Simulation summary

With r²SCAN, we obtain for monoclinic TlAg2IF2 [P21/m, No. 11] an energy above hull (E_hull) of 28 meV/atom, an atomization energy per atom of 2.92 eV/atom, a volumetric mass density of 7.27 g/cm³ and an E_form (SOC) of -1.084 eV/atom. With r²SCAN, we obtain for tetragonal terbium chromium silicide (TbCr2Si2) [I4/mmm, No. 139] a resistivity–mean free path product along the worst axis of 26.0 ×10⁻¹⁶ Ω m². With r²SCAN, we obtain for monoclinic Sc-Pd-Au compound ScPd2Au6 [C2/m, No. 12] a CIELAB lightness L* of 78, a colour parameter a* of 3, a color parameter b* of -1 and a C* of 3. With r²SCAN, we obtain for Zr6IrPd5 [Immm] an optical dielectric constant (real part, 633 nm) of -9.3 and an imaginary permittivity ε″ at 633 nm of 12. With r²SCAN, we obtain for tetragonal cesium rhodium fluoride (Cs2RhF6) [I4/mmm, No. 139] a Pugh ratio (K/G) of 2.50, a longitudinal acoustic velocity of 2.49 km/s, a v_t of 1.27 km/s, an average sound speed v_avg of 1.42 km/s, a Debye characteristic temperature of 155 K and a minimum lattice thermal conductivity of 0.38 W/m·K. Calculations on KTl2NdBr6 [R3] with r²SCAN+rVV10 yield an energy separation ΔE to the next valence band of 0.11 eV. With r²SCAN+rVV10, we obtain for monoclinic scandium plutonium chloride (Sc2PuCl6) [C2/m, No. 12] an electron effective mass parallel to the layers of 3.4 m_e, a DOS effective mass m_d* of the conduction band of 7.8 m_e, a conduction-band effective DOS at 300 K of 5.5e+20 cm^-3, a splitting between the lowest CB and the next like-spin CB of 0.01 eV, a hole eff. mass of 3.1 m_e and a m_h* (∥ layers) of 4.0 m_e. With r²SCAN shifted to the HSE06 gap, we obtain for tetragonal LaTeF [P4/nmm, No. 129] a calculated onset energy in excess of the band gap E_g of 0.40 eV, a direct absorption edge (α = 10 μm⁻¹) of 2.81 eV, an optical absorption coefficient for vertical transitions at a wavelength of 589 nm of 3.2 per μm and a η_max of an ideal 0.5 μm thick solar cell (direct transitions only) of 22.0 %.